1. cubic Ti2C: DFT (PBE) lattice constant a 8.636 Å, density 4.445 g/cm³, mean distance to the nearest neighbour 2.106 Å [measured: a = 8.6 Å (ordered carbon vacancies, 33 at.% C)]
2. Mg2SnSiN4 (I-4), at 8 GPa: DFT (PBEsol) lattice constant a 4.645 Å, lattice constant c 8.629 Å, density 4.485 g/cm³, mean distance to the nearest neighbour 1.859 Å, shortest distance from Sn to its first shell of neighbours 2.038 Å, longest distance from Sn to its first shell of neighbours 2.038 Å
3. Te-I, (0001)-plane biaxial strain: +1%: PBE+D3(BJ) lattice constant a 4.353 Å, lattice constant c 5.929 Å, density 6.533 g/cm³, mean distance to the nearest neighbour 2.912 Å, shortest distance from Te to its first shell of neighbours 2.912 Å, longest distance from Te to its first shell of neighbours 2.912 Å [measured: unstrained Te (hexagonal-rhombohedral, P3121): density = 6.24 g/cm³ (293 K); unstrained Te (selenium type, hexagonal, P3121): a = 4.457, c = 5.929 Å]
4. CoNi2Si6 (P-3m1), +0.75% biaxial strain in the (0001) plane: DFT (PBE) lattice constant a 3.849 Å, lattice constant c 9.300 Å, density 4.799 g/cm³, mean distance to the nearest neighbour 2.322 Å, shortest distance from Co to its first shell of neighbours 2.285 Å, longest distance from Co to its first shell of neighbours 2.336 Å